We ran LDA on perovskite KTaO3 with 2 Na for K in 8 formula units (one quasi-random cell, stress-free) (remark: not checked against measurements) and found that its energy relative to 0.75 perovskite KTaO3 + 0.25 perovskite NaTaO3 is 40.5 meV per formula unit.